Compound  Symmetry  Case  Method  Remark  Result
In$_2$NiAg  Pmm2  at 16 GPa  r²SCAN  -  lattice constant a 2.966 Å; lattice constant b 4.118 Å; lattice constant c 5.259 Å; density 10.24 g/cm³; mean distance to the nearest neighbour 2.671 Å
tetragonal perovskite TiPbO$_3$  -  +3% uniaxial strain along [001], other dimensions held  PBE  doubtful: it relaxed to a cell whose proportions differ from the given one's by over 8%  hole mass (harmonic mean over directions) 0.634 m_e; energy relative to the unstrained cell 1.669 meV/atom; uniaxial stress, positive in tension 1.327 GPa
Ti$_2$SrBaO$_6$  I4mm  +1.5% uniaxial strain along [100]  rigid-ion Morse (force field)  -  volume 12.6 Å³ per atom
Mo$_2$Se$_3$Te  Imm2  +1.5% biaxial strain in the (010) plane  r2SCAN+D3(BJ)  -  mean electron mass 0.65 electron masses